DD-PBE0 on HSE06 geometries predicts that Zn_Si-Cu_i in Si (charge +1, spin 1, about C3v symmetry, nucleus: Si with 4 Si at 2.35 to 2.38 Å and 1 Cu at 2.55 Å, 2.35 Å from the atom with the most spin, mean of 3 alike) (remark: the ground state is unsure; probably depends on the cell's size; the isotropic part lacks core polarization) has an isotropic ²⁹Si hyperfine coupling a of 3.83 MHz and an axial ²⁹Si hyperfine coupling b (A∥ = a + 2b) of -0.95 MHz.